At the PBE level, CrNiTe2 (P-3m1) shows a unit cell dimension a of 4.016 Å, a lattice parameter c of 5.743 Å, a crystallographic density D$_{x}$ of 7.573 g cm⁻³, an average nearest-neighbor distance of 2.715 Å and a separation of the closest pair of atoms of 2.703 Å.